Computed values

We ran DFT-r2SCAN on the neutral point defect V_Ni in β-UNiO₄ (24 atoms per supercell) (remark: doubtful: the moment doesn't fit the electron count, so bands are partly filled on this k-mesh) and found that its total spin magnetic moment of the cell is 4.137 μ_B and its largest local spin magnetic moment μ_spin is 1.616 μ_B. When the point defect Ag_In in 3R-copper indium oxide (substituted fraction x = 1/7) is calculated with DFT-r2SCAN, the total spin magnetic moment of the cell is 2 μ_B and the largest local spin magnetic moment μ_spin is 0.466 μ_B. When the point defect Ge_Al in CuAlCl₄ (cuprous aluminum tetrachloride) (I-4, No. 82) (substituted fraction x = 1/5) is calculated with DFT (LDA), the total spin magnetic moment of the cell is 1 μ_B and the largest local spin magnetic moment μ_spin is 0.178 μ_B. We ran DFT-r2SCAN on the point defect O_F in elpasolite Cs₂KCuF₆ (substituted fraction x = 1/24) and found that its total spin magnetic moment of the cell is 9 μ_B and its largest local spin magnetic moment μ_spin is 1.227 μ_B. When the neutral point defect V_Cd in ilmenite cadmium metastannate (40 atoms per supercell) is calculated with Hartree-Fock, the total spin magnetic moment of the cell is 2 μ_B and the largest local spin magnetic moment μ_spin is 0.713 μ_B. We ran DFT-PBEsol on a neutral Ba vacancy in NaBa3SbO6 (R-3c) (44-atom cell) and found that its total spin magnetic moment of the cell is 2 μ_B and its largest local spin magnetic moment μ_spin is 0.119 μ_B. When Rh substituting for Cu in stannite Cu2HgSnSe4 (I-42m) (1 in 8) is calculated with DFT-PBEsol (remark: doubtful: the moment doesn't fit the electron count, so bands are partly filled on this k-mesh), the total spin magnetic moment of the cell is 0.519 μ_B and the largest local spin magnetic moment μ_spin is 0.208 μ_B. We ran DFT-r2SCAN on the point defect Mg_Ge in BGO (bismuth germanate) (substituted fraction x = 1/6) and found that its total spin magnetic moment of the cell is 2 μ_B and its largest local spin magnetic moment μ_spin is 0.144 μ_B. When the point defect As_O in scheelite-type calcium molybdate (substituted fraction x = 1/16) is calculated with DFT (LDA), the total spin magnetic moment of the cell is 1 μ_B and the largest local spin magnetic moment μ_spin is 0.524 μ_B. We ran r2SCAN+D3(BJ) on the neutral point defect Cuᵢ in AgSe₂O₅ (P-1, No. 2) (32 atoms per supercell) (remark: doubtful: a label or description may not fit the structure that was computed) and found that its total spin magnetic moment of the cell is 0.001 μ_B and its largest local spin magnetic moment μ_spin is 0.001 μ_B. When the neutral point defect V_Mo in CrMoF₆ (R-3, No. 148) (32 atoms per supercell) is calculated with DFT (LDA), the total spin magnetic moment of the cell is 18 μ_B and the largest local spin magnetic moment μ_spin is 2.877 μ_B. We ran r2SCAN+D3(BJ) on a neutral Te interstitial in Sr4Te3 (R-3m) (28-atom cell) and found that its total spin magnetic moment of the cell is 0.002 μ_B and its largest local spin magnetic moment μ_spin is 0.005 μ_B. We ran DFT-PBEsol on the point defect N_O (site 1 of 4) in KLiCd₃O₄ (Cm, No. 8) (substituted fraction x = 1/12) and found that its total spin magnetic moment of the cell is 1 μ_B and its largest local spin magnetic moment μ_spin is 0.646 μ_B. When the neutral point defect V_At (next to 3 K and 3 Rb) in Rb₂KAt₃ (P-3m1, No. 164) (24 atoms per supercell) is calculated with DFT-PBEsol (remark: doubtful: the moment doesn't fit the electron count, so bands are partly filled on this k-mesh), the total spin magnetic moment of the cell is 0.889 μ_B and the largest local spin magnetic moment μ_spin is 0.024 μ_B. When the point defect Cl_Se in RbAg₃Se₂ (P-3m1, No. 164) (substituted fraction x = 1/12) is calculated with DFT-r2SCAN, the total spin magnetic moment of the cell is 1 μ_B and the largest local spin magnetic moment μ_spin is 0.157 μ_B. We ran DFT-r2SCAN on the point defect Mo_Ta in Ta₂O₅ (tantalum pentoxide) (Cmmm, No. 65) (doped with 8.33% molybdenum) and found that its total spin magnetic moment of the cell is 1 μ_B. We ran MS1 on Mn substituting for Hf in HfGeO4 (I41/a) (1 in 4) and found that its total spin magnetic moment of the cell is 3 μ_B and its largest local spin magnetic moment μ_spin is 2.853 μ_B. We ran r2SCAN+rVV10 on the neutral point defect Cuᵢ in NbCl₂BrI (Immm, No. 71) (30 atoms per supercell) and found that its total spin magnetic moment of the cell is 1 μ_B and its largest local spin magnetic moment μ_spin is 0.235 μ_B. When the neutral point defect V_Cu in Na₂CuAs (Cmcm, No. 63) (32 atoms per supercell) is calculated with DFT-r2SCAN (remark: doubtful), the total spin magnetic moment of the cell is 0.280 μ_B and the largest local spin magnetic moment μ_spin is 0.037 μ_B. When a neutral O vacancy (next to 1 Co and 2 Mn) in a sheet of Mn2CoO6 (27-atom cell) is calculated with DFT-HSE06 (remark: not the ground state), the total spin magnetic moment of the cell is 21 μ_B and the largest local spin magnetic moment μ_spin is 2.792 μ_B. We ran DFT-HSE06 on the point defect Ca_Sn in cadmium tin phosphide chalcopyrite (substituted fraction x = 1/10) (remark: doubtful) and found that its total spin magnetic moment of the cell is 0.250 μ_B and its largest local spin magnetic moment μ_spin is 0.016 μ_B. When the point defect S_Si (site 2 of 2) in FeSi₂ (iron disilicide) (Cmce, No. 64) (substituted fraction x = 1/16) is calculated with vdW-DF2 (remark: doubtful: the moment doesn't fit the electron count, so bands are partly filled on this k-mesh), the total spin magnetic moment of the cell is 1.863 μ_B and the largest local spin magnetic moment μ_spin is 0.438 μ_B. We ran DFT (LDA) on the point defect Te_Cl in Cs₂CaCl₂I₂ (I4/mmm, No. 139) (substituted fraction x = 1/10) and found that its total spin magnetic moment of the cell is 1 μ_B and its largest local spin magnetic moment μ_spin is 0.655 μ_B. We ran DD-r2SCANH on the neutral point defect V_Fr (site 2 of 2) in Fr₃TeSe (P3, No. 143) (30 atoms per supercell) (remark: doubtful) and found that its total spin magnetic moment of the cell is 1 μ_B. We ran DFT (LDA) on the point defect C_N (next to 3 Hf and 3 V) in HfV₃Ga₂N₂ (P3m1, No. 156) (substituted fraction x = 1/8) (remark: doubtful) and found that its total spin magnetic moment of the cell is 0.020 μ_B. When a neutral Co vacancy (site 1 of 3) in Co3Ni5 (Pmm2) (32-atom cell) is calculated with DFT-PBEsol (remark: doubtful), the total spin magnetic moment of the cell is 30.98 μ_B. When Sb substituting for Pb in YCuPbS3 (Pnma) (1 in 8) is calculated with DFT-r2SCAN, the total spin magnetic moment of the cell is 1 μ_B and the largest local spin magnetic moment μ_spin is 0.368 μ_B. We ran MS0 on P substituting for Mg in LiNbO3-type MgTiO3 (R3c) (1 in 8) and found that its total spin magnetic moment of the cell is 0.999 μ_B and its largest local spin magnetic moment μ_spin is 0.238 μ_B. We ran DFT-HSE06 on the point defect Te_Sb in SrMn₂Sb₂ (P-3m1, No. 164) (substituted fraction x = 1/12) (remark: doubtful) and found that its total spin magnetic moment of the cell is 0.500 μ_B and its largest local spin magnetic moment μ_spin is 4.429 μ_B. We ran PBEsol+SOC on the neutral point defect V_In in CaInO₂Cl (C2/m, No. 12) (30 atoms per supercell) and found that its total spin magnetic moment of the cell is 2.998 μ_B, its largest local spin magnetic moment μ_spin is 0.645 μ_B and its largest orbital moment magnitude on any atom is 0.007 μ_B. When the point defect Au_Si in quartz (silica) (P3₂21, No. 154) (doped with 16.7% gold) is calculated with DFT-r2SCAN, the total spin magnetic moment of the cell is 1 μ_B and the largest local spin magnetic moment μ_spin is 0.269 μ_B. We ran AM05+U on Mn substituting for Ga (site 1 of 2) in hexagonal Ga2S3 (P61) (1 in 12) and found that its total spin magnetic moment of the cell is 3.995 μ_B and its largest local spin magnetic moment μ_spin is 4.486 μ_B.